Zr₂AlN MAX phase was studied in r2SCAN, where its formation energy from the elements equals -1.2 eV per atom.
Mn₂InN in P6₃/mmc, hexagonal was studied in r2SCAN, where its bulk elastic modulus equals 84 GPa.
Within r2SCAN, Sc₂Ru₃Ga in Cmmm, orthorhombic is found to have an atomic volume of 15 Å³ per atom.
Within r2SCAN, GaSi₂As in Pmn2₁, orthorhombic is found to have a G-modulus of 57 GPa and a modulus of elasticity in tension of 139 GPa.
Within r2SCAN, YFe₅Sn in P4/nmm, tetragonal (remark: the magnetic order is undecided) is found to have a net magnetization of 0.0 μ_B/atom.
CaScSe₂ in R3̄m, rhombohedral was studied in PBEsol, where its bulk elastic modulus equals 70 GPa.
the AcB₂C(101̄1) surface in R3̄m, rhombohedral was studied in r2SCAN, where its workfunction equals 2.7 eV.
NaSr₅GdMg₅O₁₂ in P2₁/m, monoclinic was studied in HSE06, where its calculated band gap equals 4.2 eV.